Simulation summary

tungstenite (tungsten disulphide) in P6₃/mmc, hexagonal / rVV10 / highest zone-centre vibration of the computed cell: 418.2 cm⁻¹
SrCa₃Ag₆In₂ in R3m, rhombohedral / PBEsol / lowest optical phonon at the zone centre (negative if imaginary): 53.61 cm⁻¹